formula & symmetry & functional & remark & ΔE_mix vs. P4/mmm Ca₂La₂Ru and P4/mmm Ca₂La₂Ir [meV atom⁻¹] \\
\hline
Ca₄La₄IrRu & I4/mmm & r2SCAN meta-GGA & doubtful: the cell and its end members may not have kept one structure & 5.403 \\